DFT results

We ran LDA on orthorhombic Pca2_1 HfO2:La (6.25% of cation sites) with compensating vacancies on 1.56% and additional uncompensated vacancies on 1.56% of the O sites (stress-free, Hf30La2O62 SQS supercell, one configuration) (remark: not checked against measurements) and found that its computed VBM–CBM gap (counting any defect levels) is 0.23 eV.

When hexagonal wurtzite Al0.67Sc0.33N with 8.33% anion-site As doping (stress-free, one Al32Sc16N44As4 SQS, homogeneous ferroelectric reversal along the path through the layered-hexagonal nonpolar reference) is calculated with HSE06 on r2SCAN+rVV10 geometries, the computed VBM–CBM gap (at the transition state) is 1.80 eV.

We ran GGA-PBEsol on HfO2 in the orthorhombic Pbcn structure with 12.5% La on the cation sublattice and 3.12% charge-compensating vacancies on the O sublattice (epitaxial constraint: polar phase (001), biaxial strain -2%, orientation of lowest energy for this phase, 1 SQS, Hf28La4O62) (remark: not checked against measurements) and found that its computed VBM–CBM gap (counting any defect levels) is 3.58 eV.

We ran HSE06 on yttrium and hydrogen co-doped monoclinic Hf0.5Zr0.5O2 (P21/c) with cation-site and anion-site dopant fractions of 6.25% and 3.12% respectively (stress-free, Hf15Zr15Y2O62H2 SQS supercell, one configuration) (remark: not checked against measurements) and found that its computed VBM–CBM gap (counting any defect levels) is 5.53 eV.

When magnesium and tungsten co-doped Hf0.5Zr0.5O2, antipolar orthorhombic phase (Pbca), at 3.12% and 3.12% of cation sites, respectively (stress-free, Hf15Zr15MgWO64 SQS supercell, one configuration) is calculated with HSE06 on r2SCAN+rVV10 geometries (remark: not checked against measurements), the computed VBM–CBM gap (counting any defect levels) is 3.92 eV.

When wurtzite Zn0.67Mg0.33O doped with Ge (4.17% of cation sites), charge-compensated by cation vacancies (4.17% of cation sites) (stress-free, Zn28Mg16Ge2O48 SQS supercell, one configuration) is calculated with r2SCAN+rVV10 (remark: the same calculation in HSE06 missed its lab check), the computed VBM–CBM gap (counting any defect levels) is 1.64 eV.

When Lu-substituted Pbca Hf0.5Zr0.5O2 (antipolar orthorhombic), Lu/(all cations) = 6.25%, compensating O vacancy site fraction = 1.56% (epitaxial constraint: polar phase (001), biaxial strain -2%, orientation of lowest energy for this phase, 1 SQS, Hf15Zr15Lu2O63) is calculated with HSE06 on r2SCAN+rVV10 geometries (remark: not checked against measurements), the computed VBM–CBM gap (counting any defect levels) is 5.06 eV.

When polar orthorhombic (Pca21) ZrO2 with La on 6.25% of the cation sites and compensating vacancies on 1.56% of the O sites ((111) thin film, in-plane biaxial strain +2%, one Zr30La2O63 quasirandom supercell, homogeneous ferroelectric switching along the Pbcm path in which O²⁻ penetrates the cation planes) is calculated with HSE06 on r2SCAN+rVV10 geometries, the computed VBM–CBM gap (at the transition state) is 4.92 eV.